First-principles data

HfZrN2 in P-1, P substituting for N (next to 4 Hf and 2 Zr), 1 in 16
functional: DFT (r2SCAN)
density of states N(E) averaged over approximately EF ± 0.4 eV: 0.316 states/eV per atom